Calculated properties

* fluorinated anatase TiO2(101), with 5.2 terminal F and 5.2 bridging F per nm², after adsorbing 1.7 HF per nm², surface unit cell of 1.16 nm²: r2SCAN+rVV10 (remark: a rebuilt layer, which a real surface needn't reach; from a provisional projection) mean ICOHP of the intact back bonds to Ti before the modification (lifted surface O bonded to 2 H of the added atoms) -3.85 eV, mean ICOHP of the intact back bonds to Ti after the modification (lifted surface O bonded to 2 H of the added atoms) -2.66 eV